First-principles data

crystal	space group	case	functional	remark	result
Ir	Fm-3m	free-standing 0.68 nm thick (110) film, 5 atomic layers, with 9.5 O atoms/nm² adsorbed in an ordered layer on the top face	DFT (r2SCAN)	-	separation of atomic planes 1 and 2 from the top after relaxation 1.361 Å; separation of atomic planes 2 and 3 from the top after relaxation 1.276 Å; separation of atomic planes 3 and 4 from the top after relaxation 1.559 Å
cubic aluminum	Fm-3m	substrate-free layer, 0.46 nm thick, parallel to the (111) plane, 2 monolayers	DFT (r2SCAN)	-	separation of atomic planes 1 and 2 from the top after relaxation 2.406 Å
cubic nickel disilicide	Fm-3m	substrate-free layer, 0.62 nm thick, parallel to the (111) plane, 6 atomic planes, both surfaces ending in Si 0.78 Å above the adjacent Ni plane as cut, ordered N overlayer adsorbed on the upper surface at a coverage of 8 atoms nm⁻²	DFT (r2SCAN)	the adsorbed layer is unstable against desorbing as molecules	separation of atomic planes 1 and 2 from the top after relaxation 1.100 Å; separation of atomic planes 2 and 3 from the top after relaxation 0.810 Å; separation of atomic planes 3 and 4 from the top after relaxation 1.504 Å
MoSi2	I4/mmm	free-standing 0.59 nm thick (101) film, 6 atomic layers, both faces Si-terminated and cut 0.99 Å above the next Mo layer, with 7.4 O atoms/nm² adsorbed in an ordered layer on the top face	DFT (r2SCAN)	-	separation of atomic planes 1 and 2 from the top after relaxation 0.999 Å; separation of atomic planes 2 and 3 from the top after relaxation 0.947 Å; separation of atomic planes 3 and 4 from the top after relaxation 0.999 Å
cubic molybdenum	Im-3m	substrate-free layer, 0.46 nm thick, parallel to the (111) plane, 5 monolayers	DFT (r2SCAN)	-	separation of atomic planes 1 and 2 from the top after relaxation 0.708 Å; separation of atomic planes 2 and 3 from the top after relaxation 0.845 Å; separation of atomic planes 3 and 4 from the top after relaxation 0.845 Å
cubic cobalt disilicide	Fm-3m	substrate-free layer, 1.77 nm thick, parallel to the (100) plane, 13-layer slab, Si-terminated on both sides	DFT (r2SCAN)	-	separation of atomic planes 1 and 2 from the top after relaxation 1.300 Å; separation of atomic planes 2 and 3 from the top after relaxation 1.330 Å; separation of atomic planes 3 and 4 from the top after relaxation 1.314 Å
cubic cobalt aluminide	Pm-3m	substrate-free layer, 0.8 nm thick, parallel to the (110) plane, 4 atomic planes, ordered array of 8.9 Cl adatoms per nm² on the upper surface	DFT (PBEsol)	-	separation of atomic planes 1 and 2 from the top after relaxation 1.989 Å; separation of atomic planes 2 and 3 from the top after relaxation 1.991 Å; separation of atomic planes 3 and 4 from the top after relaxation 2.010 Å
cubic cobalt monosilicide	P213	substrate-free layer, 0.66 nm thick, parallel to the (100) plane, 12 atomic layers thick, Co/Si termination on both sides, each cut 0.87 Å above the adjacent Co/Si layer, ordered O adsorption on the top side at a coverage of 5.2 atoms/nm²	DFT (r2SCAN)	magnetic here, unlike the bulk, perhaps spuriously	separation of atomic planes 1 and 2 from the top after relaxation 0.001 Å; separation of atomic planes 2 and 3 from the top after relaxation 0.415 Å; separation of atomic planes 3 and 4 from the top after relaxation 0.490 Å
orthorhombic titanium monosilicide	Pnma	substrate-free layer, 0.5 nm thick, parallel to the (001) plane, 8 atomic layers thick, both Si/Ti surface layers 1.13 Å above the subsurface Si/Ti layer as cut	DFT (r2SCAN)	-	signed vertical separation of layers 1 and 2 from the top after relaxation (negative: layers swapped) -0.214 Å; separation of atomic planes 2 and 3 from the top after relaxation 0.982 Å; separation of atomic planes 3 and 4 from the top after relaxation 0.205 Å
cubic rhodium aluminide	Pm-3m	substrate-free layer, 0.63 nm thick, parallel to the (110) plane, 3 atomic planes, ordered array of 8 Cl adatoms per nm² on the upper surface	DFT (r2SCAN)	-	separation of atomic planes 1 and 2 from the top after relaxation 2.115 Å; separation of atomic planes 2 and 3 from the top after relaxation 2.069 Å
cubic rhodium	Fm-3m	substrate-free layer, 1.76 nm thick, parallel to the (111) plane, 8 monolayers	DFT (r2SCAN)	the relaxation wasn't fully converged; magnetic here, unlike the bulk, perhaps spuriously	separation of atomic planes 1 and 2 from the top after relaxation 2.159 Å; separation of atomic planes 2 and 3 from the top after relaxation 2.181 Å; separation of atomic planes 3 and 4 from the top after relaxation 2.206 Å
cubic copper	Fm-3m	substrate-free layer, 3.1 nm thick, parallel to the (111) plane, 15 atomic planes, ordered array of 9 N adatoms per nm² on the upper surface	DFT (r2SCAN)	the adsorbed layer is unstable against desorbing as molecules	separation of atomic planes 1 and 2 from the top after relaxation 2.110 Å; separation of atomic planes 2 and 3 from the top after relaxation 2.058 Å; separation of atomic planes 3 and 4 from the top after relaxation 2.068 Å